Simulation summary

Within r²SCAN, B₂Al₄P₃As₃ (P3m1, trigonal) is found to have a hole conductivity effective mass (directional harmonic mean) of 0.354 mₑ.
Within r2SCAN+D3(BJ), LuZrSbO6 (P312) (remark: doubtful) is found to have a hole conductivity effective mass (directional harmonic mean) of 1.641 mₑ.
GaAl₄N₅ (I4/m, tetragonal) was studied in r²SCAN (remark: doubtful), where its hole conductivity effective mass (directional harmonic mean) equals 0.587 mₑ.
Sr₄N₂HI (R3̄m, rhombohedral) was studied in GGA-PBEsol (remark: doubtful), where its hole conductivity effective mass (directional harmonic mean) equals 3.177 mₑ.
Within LAK, Ga₂Al₂N₃P (Cmm2, orthorhombic) (remark: doubtful) is found to have a hole conductivity effective mass (directional harmonic mean) of 0.437 mₑ.
Within GGA-PBEsol, CdZn₄Se₃Te₂ (Imm2, orthorhombic) is found to have a hole conductivity effective mass (directional harmonic mean) of 0.183 mₑ, a G_VRH of 23.13 GPa, a Hill-averaged Young's modulus of 60.97 GPa, a Voigt-Reuss-Hill Poisson ratio ν_VRH of 0.318 and a longitudinal acoustic velocity (polycrystalline average) of 3.928 km/s.
Pb₂NiF₆ (P3̄, trigonal) was studied in rVV10, where its hole conductivity effective mass (directional harmonic mean) equals 5.015 mₑ, its G_VRH equals 27.85 GPa, its Hill-averaged Young's modulus equals 74.49 GPa, its elastic constant C11 equals 110.2 GPa, its elastic constant C12 equals 56.09 GPa and its elastic constant C13 equals 61.20 GPa.
Within SG4, LaYO₂H₂ (P4̄m2, tetragonal) (1 + 1 superlattice) is found to have a hole conductivity effective mass (directional harmonic mean) of 1.538 mₑ, a G_VRH of 65.61 GPa, a Hill-averaged Young's modulus of 166.6 GPa, a Voigt-Reuss-Hill Poisson ratio ν_VRH of 0.270, a longitudinal acoustic velocity (polycrystalline average) of 6.182 km/s and a transverse elastic wave velocity in the polycrystal of 3.471 km/s.
Zn₂SnTe₃Se (Cm, monoclinic) was studied in HISS+SOC, where its hole conductivity effective mass (directional harmonic mean) equals 0.227 mₑ and its ΔH_mix relative to Zn₂SnSe₄ (P4̄2m) and Zn₂SnTe₄ (P4̄2m) equals 11.87 meV atom⁻¹.
Ga₄SeSTe₄ (P1, triclinic) was studied in vdW-DF-cx, where its hole conductivity effective mass (directional harmonic mean) equals 0.306 mₑ.
Within optPBE-vdW, B2Cl3I3 (P-6) (remark: doubtful) is found to have a hole conductivity effective mass (directional harmonic mean) of 1.913 mₑ.
Within GGA-PBEsol, InAlSe₃ (Cc, monoclinic) is found to have a hole conductivity effective mass (directional harmonic mean) of 0.344 mₑ, a G_VRH of 16.20 GPa, a Hill-averaged Young's modulus of 40.87 GPa, a highest Gamma-point phonon wavenumber of the calculated cell of 388.7 cm^-1, a Voigt-Reuss-Hill Poisson ratio ν_VRH of 0.261 and a longitudinal acoustic velocity (polycrystalline average) of 3.251 km/s.
CaS2 (Immm) was studied in r2SCAN+D3(BJ), where its hole conductivity effective mass (directional harmonic mean) equals 0.507 mₑ.
BeCdHg₂Te₄ (P4̄2m, tetragonal) was studied in revTPSS, where its hole conductivity effective mass (directional harmonic mean) equals 0.150 mₑ.
Within GGA-PBEsol, Pb5ZnS3Se3 (R3) is found to have a hole conductivity effective mass (directional harmonic mean) of 0.367 mₑ.
Within GGA-PBEsol, InGaSe₃ (Cc, monoclinic) is found to have a hole conductivity effective mass (directional harmonic mean) of 0.248 mₑ, a G_VRH of 16.05 GPa, a Hill-averaged Young's modulus of 40.63 GPa, a Voigt-Reuss-Hill Poisson ratio ν_VRH of 0.266, a longitudinal acoustic velocity (polycrystalline average) of 3.083 km/s and a transverse elastic wave velocity in the polycrystal of 1.742 km/s.
Within r2SCAN+D3(BJ), InGaSSe (P6₃mc, hexagonal) is found to have a hole conductivity effective mass (directional harmonic mean) of 0.360 mₑ.
Sc₄S₇O (Cm, monoclinic) was studied in r²SCAN, where its hole conductivity effective mass (directional harmonic mean) equals 0.772 mₑ, its highest Gamma-point phonon wavenumber of the calculated cell equals 684.8 cm^-1 and its ΔH_mix relative to ScO₂ (C2/m) and ScS₂ (C2/m) equals 84.35 meV atom⁻¹.
CdZn₅Se₂Te₄ (P3m1, trigonal) was studied in r²SCAN, where its hole conductivity effective mass (directional harmonic mean) equals 0.273 mₑ.
Within r²SCAN, CsRbS (P6₃/mmc, hexagonal) (remark: doubtful) is found to have a hole conductivity effective mass (directional harmonic mean) of 0.831 mₑ.
BaLaCuS2Te (Cmcm) was studied in GGA-PBEsol, where its hole conductivity effective mass (directional harmonic mean) equals 0.517 mₑ and its highest Gamma-point phonon wavenumber of the calculated cell equals 265.9 cm^-1.
Sb3AlPAs3 (R3m) was studied in r²SCAN (remark: doubtful: it relaxed to a cell whose proportions differ from the given one's by over 8%), where its hole conductivity effective mass (directional harmonic mean) equals 0.515 mₑ.
Within TASK, Ga₃AlBSb₅ (Imm2, orthorhombic) is found to have a hole conductivity effective mass (directional harmonic mean) of 0.106 mₑ.
Within LDA, BaSrAuP (F4̄3m, cubic) is found to have a hole conductivity effective mass (directional harmonic mean) of 0.206 mₑ, a G_VRH of 27.25 GPa, a Hill-averaged Young's modulus of 69.64 GPa, an elastic constant C11 of 100.2 GPa and an elastic constant C12 of 28.31 GPa.